When the dissociation of adsorbed Ni(CH₂CHCH₂) into adsorbed Ni(CH₂CHCH) and H on Ni(111) is calculated with rev-vdW-DF2 (remark: this method missed its lab check), the activation barrier relative to the adsorbed reactant is 0.57 eV.

When Pd on Al's site in alpha-Al2O3 in R-3c (charge 0, spin 1/2, about C1 symmetry, nucleus: O with 3 Al at 1.83 to 1.97 Å and 1 Pd at 1.98 Å, 1.98 Å from the atom with the most spin) is calculated with HSE, the ¹⁷O HFC principal value Aii (lowest in magnitude) is -9.74 MHz, the principal component of A(¹⁷O) with the second-largest magnitude is -9.92 MHz, the ¹⁷O A-tensor eigenvalue of largest magnitude is -20.3 MHz and the A_iso^core(¹⁷O) is 1.99 MHz.

We ran B3LYP-D4/C-PCM on the third transition state in the aqueous cleavage of the Si-N bond of SiF3-N(SiH3)2 (a cluster model of silicon nitride) by acetic acid (3 further explicit waters, etchant at 1 mol/L, associative path; at this point: 2 H transfers) and found that its Si–N distance to the leaving group is 1.815 Å and its imaginary frequency magnitude is 979 cm⁻¹.

When a Ga atom (bonded to 4 O; 2.48 Å from the defect) at interstitial H (charge -1; as H on metal; nearest metals Zn at 1.6 Å, Zn at 1.7 Å, Ga at 2.5 Å, Zn at 2.5 Å and Ga at 3.0 Å) in amorphous InGaZnO_x (In/Ga/Zn molar ratio 2/1/3) is calculated with HSE06 on r2SCAN geometries (remark: such values missed their lab check; a learned potential made the glass; usually not the lowest form at this charge), the quadrupole interaction constant C_Q of the ⁷¹Ga nucleus is 16.3 MHz.

We ran PBEsol on HSE06 geometries on the aluminum–boron complex (Al_Si–B_Si) in sinoite (disilicon dinitride oxide) (charge 0, spin 1, about C1 symmetry, nucleus: N with 1 B at 1.58 Å, 1 Si at 1.77 Å and 1 Al at 1.93 Å, with the most spin) and found that its a_iso(¹⁴N) is 8.18 MHz, its dipolar hyperfine coupling T of ¹⁴N (A∥ = A_iso + 2T) is 15.0 MHz, its ¹⁴N NQCC is 3.19 MHz and its site spin magnetisation (Voronoi-cell integration) is 0.658 electrons.

We ran PBEsol on rescaled r2SCAN geometries on an isolated 1.05 nm thick (0001) slab of hexagonal vanadium disilicide in P6₂22, No. 180 (5 atomic layers) and found that its N(EF) is 0.688 states/(eV atom).

We ran RPBE//rev-vdW-DF2 on MoF₂ on (110)-oriented tetragonal MoSi₂ with a mixed Mo/Si terminating layer (remark: the same calculation in rev-vdW-DF2 missed its lab check) and found that its formation energy, ΔE_form, using solid Mo, HF gas and H₂ gas as references is -0.83 eV.

We ran r2SCAN with half a core hole on an O atom (of a hydroxyl; neighbours Zn at 1.94 Å (which has 4 O), In at 2.06 Å (6 O); H at 0.999 Å; 1.0 Å from the defect) at interstitial H (charge +1; as a hydroxyl; nearest metals Zn at 2.3 Å, Zn at 2.5 Å, In at 2.6 Å, In at 2.9 Å and Zn at 2.9 Å) in amorphous indium zinc oxide with an atomic In:Zn ratio of 1:3 (1 eV broadening, energy scale calibrated to ZnO's measured peak) (remark: not checked against measurements; a learned potential made the glass; includes a lasting rearrangement of the glass) and found that its maximum cross section σ_max of the sole O K-edge absorption peak is 1.39 Mb.

When the dissociation of adsorbed Al(CH₃)Cl₂ into adsorbed Al(CH₃)Cl and Cl on Co(0001) is calculated with RPBE//rev-vdW-DF2 (remark: a bond is so stretched that an adsorbate may be little more than its pieces; further bonds break past the saddle), the activation barrier relative to the adsorbed reactant is 0.03 eV.

When interstitial O near the interface of Hf0.5Zr0.5O2/SiO2 on Si(001) (1.9 Å into the amorphous Hf0.5Zr0.5O2 from interface 2, the first interface of SiO2 with Hf0.5Zr0.5O2, bonded to 2 Hf + 1 O at charge 0, bonded to 2 Hf + 1 Zr at charge -2, Fermi level at the VBM of Si, against O2 molecules) is calculated with HSE (remark: one site in one model; not checked against measurements), the defect formation energy in charge state 0 is 0.35 eV and the defect formation energy in charge state -2 is -2.26 eV.

We ran RPBE on r2SCAN geometries on antimony replacing niobium (Sb_Nb) in trigonal diniobium nitride in P-31m, No. 162 (rich limits set by the pure elements or spontaneous vacancies, ignoring other compounds) (remark: not checked against measurements) and found that its dissolution energy of Sb from bulk Sb (Nb-rich) is 3.68 eV and its dissolution energy of Sb from bulk Sb (N-rich) is 2.47 eV.

When the surface step ZrI₄* + AlI₃* → AlI₄* + ZrI₃* at the Al-terminated (110) facet of D0_23-type ZrAl₃ is calculated with r2SCAN+rVV10//rev-vdW-DF2 (remark: the same calculation in rev-vdW-DF2 missed its lab check; the path's real top is probably higher; only an estimate, as no saddle converged; further bonds break past the saddle; the top lies below the separated reactants or products), the activation energy relative to the separately adsorbed reactants is 0.84 eV.

When the etch step *TaOCl + *Cl → TaOCl2(g) (the Ta is an adatom, and takes Cl from the terrace) on Ta(110) with 3.3 Cl/nm² on the terrace (1.23 nm² cell) is calculated with rev-vdW-DF2//r2SCAN+rVV10 (remark: not checked against measurements; the open-shell product is less sure), the ΔE to the separated products is 5.12 eV, the energy change on desorption of the gaseous product is 4.45 eV and the E_des of the product from its lowest-energy adsorbed state found is 4.58 eV.

When the reaction O-H* + WF6 → O-WF5* + HF (first ligand exchange) on OH-capped 4H-SiC(0001), one OH per top-layer Si atom (0.98 nm² cell) is calculated with r2SCAN+rVV10 (remark: on the hexagonally stacked one of this polytype's two terraces), the d(W-O) of the new bond, product is 1.85 Å.

When a C atom (bonded to H and 2 C; one of 5 alike) of intact adsorbed aniline on bare bixbyite In2O3(111) (coverage 0.56 per nm²) is calculated with r2SCAN ΔSCF on r2SCAN+rVV10 geometries, the EB(C 1s) (adsorbate-free surface E_vac = 0, calibrated to one experimental line) is 290.34 eV.

We ran r²SCAN on a Zn atom (bonded to 4 O at 1.88 to 2.12 Å) in amorphous Ga-Zn oxide (Ga:Zn = 1:5) (defect-free, quenched sample 3) (remark: such values missed their lab check; a learned potential made the glass) and found that its ⁶⁷Zn quadrupolar coupling constant C_Q is 25.4 MHz and its asymmetry parameter η of the electric field gradient tensor is 0.45.

We ran HSE on the iron–vacancy complex (Fe_Ga–V_Ga) in gallium nitride (net spin 6 μB at charge -2 and 5 μB at charge -3, in a metastable form at charge -3) (remark: the spin is unsure; such values missed their lab check) and found that its structural relaxation energy of the q = -2 state from the atomic positions of the q = -3 state is 0.55 eV, its dimensionless Huang–Rhys coupling constant S for the defect relaxing in charge state -2 from its charge -3 geometry is 13, its effective vibrational quantum ħΩ at charge -2 along the generalized coordinate Q between charge states -2 and -3 is 36 meV, its structural relaxation energy of the q = -3 state from the atomic positions of the q = -2 state is 0.65 eV, its dimensionless Huang–Rhys coupling constant S for the defect relaxing in charge state -3 from its charge -2 geometry is 14 and its effective vibrational quantum ħΩ at charge -3 along the generalized coordinate Q between charge states -2 and -3 is 40 meV.

We ran r²SCAN on rhenium diffusing by the vacancy mechanism in cubic niobium carbide in Fm-3m, No. 225 (on Nb's site, paired with a vacancy of Nb) (remark: not checked against measurements) and found that its impurity–vacancy binding energy (positive if attractive) is 0.26 eV.

When the reaction CH3* → CH3(g) (desorption of a radical) at a surface N atom on H-passivated InN(000-1), except at the reaction site (H on three top atoms in four, a neighbouring N bears H, 1.30 nm² cell) is calculated with r2SCAN+rVV10 (remark: not checked against measurements), the E_des is 3.52 eV.

When cubic intermetallic CuZn in Pm-3m, No. 221 (in shear on (112) along [-1-11], other stresses relaxed) is calculated with r²SCAN, the strain perpendicular to the slip plane at a shear strain of 6.6% is 2.0 %, the strain perpendicular to the slip plane at a shear strain of 7% is 2.2 % and the strain perpendicular to the slip plane at a shear strain of 10.5% is 3.3 %.

We ran r²SCAN on a Ga atom (bonded to 4 O at 1.84 to 1.92 Å) in amorphous InGaZnO_x (In/Ga/Zn molar ratio 1/1/4) (defect-free, quenched sample 5) (remark: such values missed their lab check; a learned potential made the glass) and found that its quadrupole interaction constant C_Q of the ⁷¹Ga nucleus is -14.4 MHz and its asymmetry parameter η of the electric field gradient tensor is 0.78.

We ran r²SCAN on tantalum diffusing by the vacancy mechanism in orthorhombic iridium monosilicide in Pnma, No. 62 (on Ir's site, paired with a vacancy of Ir, axes b < a < c) (remark: not checked against measurements) and found that its impurity–vacancy binding energy (positive if attractive) is 0.17 eV.

When an O atom (bonded to 1 In, 1 Ga and 1 Zn; 3.71 Å from the defect) at an O vacancy (charge 0; the missing O was bonded to 1 In, 2 Ga and 1 Zn; nearest metals In at 1.6 Å, Ga at 2.0 Å, Zn at 2.1 Å, Ga at 2.2 Å and Zn at 3.6 Å) in amorphous InGaZnO_x (In/Ga/Zn molar ratio 1/3/2) is calculated with HSE06 on r2SCAN geometries (remark: such values missed their lab check; a learned potential made the glass), the ¹⁷O C_Q is 4.27 MHz.

When Nb grain-boundary diffusion in the (10-11)[1-210] symmetric tilt GB of HCP Ru is calculated with RPBE (remark: the same calculation in r2SCAN missed its lab check), the activation enthalpy of diffusion in the [1-210] direction, including any defect formation enthalpy is 3.60 eV, the activation enthalpy of diffusion in the [10-1-2] direction, including any defect formation enthalpy is 4.26 eV, the minimum activation energy over directions, referenced to bulk diffusion is -1.11 eV and the ΔQ + E_seg for the direction of lowest activation energy, with ΔQ = Qgb − Q_bulk is -1.49 eV.